an unsupported (101) nanosheet comprising 4 cationic layers of orthorhombic Pca21-Hf0.5Zr0.5O2 (polar axis along c, alternating Hf and Zr planes, 1 OH⁻ adsorbed on the positive surface and 1 H⁺ on the negative surface per 37 Å² cell) was studied in PBEsol on r2SCAN+rVV10 geometries (remark: not checked against measurements; sensitive to the arrangement of H), where its vacuum level at the polarization's positive face minus that at its negative face equals -0.24 eV.
Within HSE06 on r2SCAN+rVV10 geometries, an unsupported (001) nanosheet comprising 6 cationic layers of orthorhombic Pca21-HfO2 ([001] polar axis, two-sided H2O adsorption, 1 per side per 26 Å² cell, sides defined by the as-cut polarization) (remark: not checked against measurements; the film left that phase as it relaxed, and what it became depends on the search; sensitive to the arrangement of H) is found to have a vacuum level at the polarization's positive face minus that at its negative face of 0.00 eV.
a free-standing (001) film of 6 cation layers cut from polar orthorhombic (Pca21) ZrO2 (polar axis c, at -3% biaxial strain, with 1 × (OH⁻ added on the positive face and H⁺ added on the negative face) per 25 Å² cell) was studied in PBEsol on r2SCAN+rVV10 geometries (remark: not checked against measurements; sensitive to the arrangement of H), where its vacuum level at the polarization's positive face minus that at its negative face equals -0.72 eV.